{"formula": "GaO3Y", "sg": "R-3c", "case": "on the lattice of YAlO3", "xc": "WC", "conduction-band effective mass [m₀]": 0.58}
{"formula": "AlB5N6", "sg": "Amm2", "case": "at 2 GPa", "xc": "GFN1-xTB (tight binding)", "conduction-band effective mass [m₀]": 1.21}
{"formula": "Ge5Si3", "sg": "R3m", "case": "+2.25% uniaxial strain along [0001]", "xc": "DFT-LDA", "conduction-band effective mass [m₀]": 0.16}
{"formula": "O6Si2Sn", "sg": "C2", "case": "-0.75% biaxial strain in the (001) plane", "xc": "GGA-PBEsol", "conduction-band effective mass [m₀]": 0.56}
{"formula": "ScInN2", "sg": "P4/mmm", "xc": "revPBE", "conduction-band effective mass [m₀]": 0.12}
{"formula": "ordered Sn0.5Si0.5C", "sg": "P63mc", "case": "+1.5% shear strain between [1-100] and [0001]", "xc": "GGA-PBEsol", "remark": "doubtful", "conduction-band effective mass [m₀]": 0.31}
{"formula": "antifluorite lithium telluride", "xc": "RPBE", "conduction-band effective mass [m₀]": 0.37}
{"formula": "CdHgTe3Zn", "sg": "P3m1", "xc": "r²SCAN", "conduction-band effective mass [m₀]": 0.05}
{"formula": "O9Sr3Ti2Zr", "sg": "P4/mmm", "xc": "r²SCAN", "conduction-band effective mass [m₀]": 0.69}
{"formula": "Al2GaO6Sc", "sg": "R3", "case": "-0.8% biaxial strain in the (11-20) plane", "xc": "GGA-PBE", "conduction-band effective mass [m₀]": 0.45}
{"formula": "ordered CuIn0.5Al0.5O2", "sg": "P-3m1", "case": "on the lattice of Cu2GaAlO4", "xc": "PBE+U", "conduction-band effective mass [m₀]": 0.43}
{"formula": "Ga3PAs2", "sg": "I-4m2", "xc": "GGA-PBE", "conduction-band effective mass [m₀]": 0.04}